DFT results

Within PBE, the (110) facet of cubic CaHF (No. 216) (film thickness 5.8 Å) is found to have an EA of 0.98 eV. The (001) surface of anatase HfO2 (I41/amd) (7.8 Å film) was studied in HSE06@PBE, where its EA equals 1.62 eV. In experiments on HfO2 (phase not stated), the electron affinity is 2.7 eV.